Calculations on NbGe2 on Ga2AsSb(001) with DFT (r2SCAN) yield an interface energy of 1.06 J/m².